Calculated properties

crystal & symmetry & case & functional & S (900 K, doping 1e+18 cm⁻³) [μV K⁻¹] & S (900 K, doping 1e+19 cm⁻³) [μV K⁻¹] & S (900 K, doping 1e+20 cm⁻³) [μV K⁻¹] & S (900 K, doping 1e+21 cm⁻³) [μV K⁻¹] \\
\hline
BaMgSi (barium magnesium silicide) & P4/nmm & conduction-band electrons & HSE06 + spin-orbit coupling & 28 & 27 & 14 & -48 \\